First-principles data

1. N substituting for O, with H added, near the a-Al2O3/a-InGaZnO4 interface, 2.5 angstroms inside the InGaZnO4 (amorphous) from interface 1: HSE06 hybrid DFT (remark: one site in one model; the glass itself may hold the carrier; the passivant doesn't stay bonded at the defect; includes a wider rearrangement of the stack; this method missed its lab check) ε(+4/0) − E_VBM, a-InGaZnO4 1.63 eV
2. O-vacancy defect near the interface of an amorphous SiO2 film on amorphous InGaZnO4, 1.3 angstroms inside the InGaZnO4 (amorphous) from interface 1: TASK (remark: one site in one model; the glass itself may hold the carrier; a lower structure may be missing; the same calculation in HSE06 missed its lab check) ε(+2/0) − E_VBM, a-InGaZnO4 2.00 eV